{"compound": "α-cristobalite SiO2(101) with 4.9 single silanols per nm²", "system": "etch step (*O)GeF3 + HF(g) → *OH + GeF4(g) (HF breaking the last Ge-O back bond; once the site has reacted with 2 HF; Ge in place of the reacting Si atom; the site also has a dative bond to *OH), 1.63 nm² cell", "method": "rev-vdW-DF2//r²SCAN+rVV10", "remark": "not checked against measurements; the reference surface relaxed to a lower form", "energy of adsorption before reaction (negative = favourable) [eV]": -0.50, "E_rxn (non-interacting products minus non-interacting reactants) [eV]": 0.15, "energy of the separated products relative to the separated reactants for the best site found [eV]": 0.11}
{"compound": "Cu substituting for Al at the coincidence interface of Al-terminated θ-CuAl2(001) with two sheets of graphene", "system": "Γ_antisite = 1/(1.08 nm²), surface cells 3:20, twist θ = 15°, graphene strain ε = 3.5% and -0.4%", "method": "r²SCAN+rVV10", "remark": "the same calculation in r2SCAN missed its lab check; an idealized interface, with no sites tried inside the graphene", "Rice–Wang strengthening energy per antisite atom on the CuAl2 fracture surface (positive if strengthening, negative if embrittling) [eV]": -0.04, "ΔW_sep, antisite on the CuAl2 fracture surface, per unit area [J/m^2]": -0.01}
{"compound": "indium gallium oxide (amorphous, 3 In per 1 Ga)", "system": "O atom (bonded to 4 In; to 3 In without the defect; 3.21 Å from the defect) at an O vacancy holding one H (charge +1; as H on metal; the missing O was bonded to 3 In and 1 Ga; nearest metals In at 2.1 Å, In at 2.4 Å, In at 2.5 Å, Ga at 3.2 Å and Ga at 3.4 Å)", "method": "DFT-r2SCAN", "remark": "not checked against measurements; a learned potential made the glass; includes a lasting rearrangement of the glass; without the cell's charged background, about 0.2 eV higher per unit of positive charge; with the core hole its sign may differ", "initial-state O 1s core-level binding energy shift relative to the O average in the defect-free film [eV]": 0.03, "initial-state O 1s core-level binding energy shift relative to the same atom in the defect-free structure [eV]": 0.15}
{"compound": "single W adatom on Pt(1 ML, pseudomorphic)/Ru(0001)", "method": "transition-state theory on PBEsol", "remark": "not checked against measurements; the added element's arrangement is assumed; the prefactor is assumed, and may be tenfold off", "single-path hopping rate in the most favorable direction at 25 °C [s⁻¹]": 1e+06, "single-path hopping rate in the most favorable direction at 100 °C [s⁻¹]": 3e+07, "single-path hopping rate in the most favorable direction at 250 °C [s⁻¹]": 1.5e+09, "single-path hopping rate in the most favorable direction at 400 °C [s⁻¹]": 1.4e+10}
{"compound": "a-Al2O3 with a surface OH coverage of 7.2 per nm²", "system": "reaction O-H* + MoCl5 → O-MoCl4* + HCl at a full inhibitor layer of ethanethiol (bound by EtSH + OH* → C2H5S* + H2O; 4.5 per nm²), less one molecule per cell,, cell footprint 1.11 nm², gas pressure set to 10 Pa", "method": "transition-state theory on HSE06-D3(BJ)//r²SCAN+rVV10", "remark": "not checked against measurements; one patch of a glass that a learned potential made; the slab has a lower form; with estimated vibrations", "activation energy of the reaction from the adsorbed state, from the local Arrhenius slope at 400 °C [eV]": 0.80, "log10 of the surface reaction rate constant relative to the adsorbed state, k in s⁻¹, T = 400 °C": 7.2, "log10(k_−1/s⁻¹) for the reverse step at 400 °C": 8.0, "log10 of the probability of reaction per gas-surface collision at 400 °C": -0.2}
{"compound": "TiO2:In,Mo (rutile, 2 In_Ti + 1 Mo_Ti in 8 f.u.)", "system": "lowest-energy atomic arrangement found, Imm2 after optimization at zero stress, referred to ideal rutile axes a ≤ b", "method": "DFT-PBEsol", "remark": "not checked against measurements; undoped rutile TiO2 comes out much too soft; includes local shifts around the defects", "mean Ti polar displacement ⟨u_a⟩ [Å]": 0.052, "b component of the average Ti polar displacement [Å]": 0.052, "polar displacement parallel to c averaged over titanium sites [Å]": 0.000}
{"compound": "nickel monosilicide", "space_group": "Pnma, orthorhombic", "system": "(011) surface, outer planes as cut: Ni2/Ni2/Si2/Si2 at depths of 0.0/0.4/1.1/2.1 Å, axes: 5.2 × 3.4 × 5.6 Å", "method": "r²SCAN+rVV10//rev-vdW-DF2", "remark": "not checked against measurements", "WF [eV]": 4.61, "measured": "NiSi (Pnma): work function = 4.84 eV (approximate value)"}
{"compound": "diamond cubic elemental silicon", "system": "As_Si–Si_i complex, most stable geometry for each charge state", "method": "DFT-HSE06", "remark": "the pair may not be bound", "(+/3+) thermodynamic transition level above the valence band edge [eV]": 0.13, "pressure derivative of the (+3/+1) level position above the valence-band maximum [meV/GPa]": 4, "pressure dependence of the (+3/+1) level depth below E_C, d(E_C − E_T)/dP [meV/GPa]": -21}
{"compound": "amorphous-phase Ga2O3", "system": "O atom (neighbours Ga at 1.84 Å (which has 4 O), Ga at 1.95 Å (4 O), Ga at 2.06 Å (5 O); 3.09 Å from the defect) at an O vacancy holding one H (charge 0; as H on metal; the missing O was bonded to 3 Ga; nearest metals Ga at 1.6 Å, Ga at 2.0 Å, Ga at 2.1 Å, Ga at 3.3 Å and Ga at 3.4 Å)", "method": "HSE06 on r²SCAN geometries", "remark": "not checked against measurements; a learned potential made the glass; this form is never the stable one in HSE06", "¹⁷O Fermi contact term [MHz]": -53.1, "principal ¹⁷O hyperfine coupling constant of smallest magnitude [MHz]": -45.0, "¹⁷O hyperfine coupling A_yy (intermediate-magnitude principal value) [MHz]": -45.4, "principal value of A(¹⁷O) with the largest magnitude [MHz]": -69.0}
{"compound": "decomposition of adsorbed CH3N(C)CH2 to adsorbed CH3NC and adsorbed CH2 on the Ir(111) surface", "method": "optB88-vdW//rev-vdW-DF2", "remark": "the same calculation in rev-vdW-DF2 missed its lab check; the barrier may be too low, as DFT didn't follow the whole path", "activation barrier relative to the adsorbed reactant [eV]": 0.78}
{"compound": "bare monoclinic HfO2(-111)", "system": "surface Hf atom (bonded to 6 O, and to N of the adsorbate; 0.8 Å below the adsorbate-free surface's top heavy atom; one of 2 alike) beside intact adsorbed Hf(NEtMe)4, coverage 0.76 per nm²", "method": "PBEsol ΔSCF on r²SCAN+rVV10 geometries", "remark": "its lab check passed, but had no case like this; its calibration, in a metal, may not carry over; less sure for a transition metal in a compound", "Hf 4f7/2 XPS peak position on a binding-energy scale zeroed at the adsorbate-free surface's vacuum level and calibrated with one measured line [eV]": 21.00}
{"compound": "third transition state in the aqueous cleavage of the Si-O bond of Si(OPO(OH)2)(OSiH3)2-OSiH3 (a cluster model of SiO2) by water (helped by H3PO4)", "system": "3 further explicit waters, etchant at 1 mol/L, associative path; at this point: Si-O breaks", "method": "B3LYP-D4/C-PCM", "Si–O_LG distance (LG: leaving group) [Å]": 2.254, "magnitude of the imaginary frequency ν‡ [1/cm]": 86}